Computed values

We ran DFT (PBE) on Zr5C3Si2 (R-3m) (at 12 GPa) (remark: doubtful: the average over energy may be far from the value at the Fermi level itself, and can even change the other way) and found that its density of states within about 0.2 eV of the Fermi level is 0.277 states/eV per atom.

When hcp zinc (P6_3/mmc) is calculated with DFT (LDA), the lowest optical phonon at the zone centre (negative if imaginary) is 79.56 cm⁻¹.

When In3AlN4 (Pm) is calculated with DFT (r2SCAN), the lattice constant a is 5.557 Å, the lattice constant b is 3.419 Å, the lattice constant c is 5.973 Å, the density is 6.256 g/cm³, the mean distance to the nearest neighbour is 2.021 Å and the β of the conventional cell is 90.24 °.

When a sheet of BiSbS3 is calculated with HSE06@PBE, the calculated band gap is 2.06 eV.

We ran MACE-MPA-0 (machine-learned potential) on CoSi (cobalt monosilicide) (Fm-3m) and found that its energy relative to the Pmmn structure is 545.1 meV/atom.

We ran SevenNet-0 (machine-learned potential) on Cu2InAlO4 (C2/m) (+3% shear strain between [001] and [010]) and found that its energy relative to the unstrained cell is 2.114 meV/atom and its shear stress is 1.843 GPa.

When wurtzite zinc telluride is calculated with DFT (PBE), the density is 5.472 g/cm³, the mean distance to the nearest neighbour is 2.668 Å, the lattice constant a is 4.348 Å, the lattice constant c is 7.153 Å and the shortest distance from Zn to another atom is 2.668 Å. Experiment gives it a = 4.31, c = 7.09 Å (wurtzite, 298 K). Experiment gives ZnTe (zincblende, F-43m) a density of 5.64 g/cm³.

We ran DFT (PBEsol) on NaKNb2O6 (R3) and found that its density is 4.542 g/cm³, its mean distance to the nearest neighbour is 2.050 Å, its lattice constant a is 5.613 Å, its lattice constant c is 13.82 Å and its mean distance from the K site to its 6 nearest neighbours is 2.743 Å. When K0.5Na0.5NbO3 (alloy, Amm2) is measured, the density is 4.46 g/cm³ (hot-pressed, dense ceramic).